DFT results

- In6N4PAs (P3m1), O substituting for N (site 3 of 4), 1 in 12: DFT (r2SCAN) (remark: doubtful) total spin magnetic moment of the cell 0.000 Bohr magnetons, max. atomic spin moment m_s 0.000 Bohr magnetons